1. monoclinic Zn2HgPI3 in Pm: PBEsol hole mass (harmonic mean over directions) 0.439 m_e, shear modulus (Hill average) 9.87 GPa, Young's modulus (Hill average) 25.62 GPa, Poisson's ratio (Hill average) 0.297, longitudinal speed of sound in a polycrystal 2.492 km/s